Simulation summary

Formula  Symmetry  System  Theory  Remark  Engineering shear strain γ_m corresponding to the stress maximum [%]
Ir  Fm-3m  in shear on (110) along [001], other stresses relaxed  GGA-PBEsol  not checked against measurements; in r2SCAN an instability sets in before the peak  24.5
silver (Ag)  #225  under (110)[11̄0] shear, all other stress components relaxed  r²SCAN  not checked against measurements; so low a stress is rough, and there may be a later peak  14
carbon (C)  #227  under (001)[100] shear, all other stress components relaxed  GGA-PBEsol  not checked against measurements; in r2SCAN an instability sets in before the peak  35
Ga2O3  C2/m  β-gallia-type structure, axes b < c < a, β = 104°, in shear on (001) along [010], other stresses relaxed  RPBE  not checked against measurements  7.0
TiSi2  Fddd  C54 structure, axes b < a < c, in shear on (011) along [0-11], other stresses relaxed  RPBE  not checked against measurements  24.5
tantalum nitride (TaN)  #225  under (111)[112̄] shear, all other stress components relaxed  RPBE  not checked against measurements; in r2SCAN the structure is unstable, or nearly so, even before it's strained; earlier instabilities weren't tested  9.6
silicon carbide (SiC)  #186  polytype 4H, shear plane (101̄1), shear direction [1̄21̄0], other σ_ij = 0  RPBE  not checked against measurements  28